Simulation summary

r²SCAN run on SbZr (Cmcm) finished: shear modulus G = 60 GPa, modulus of elasticity = 149 GPa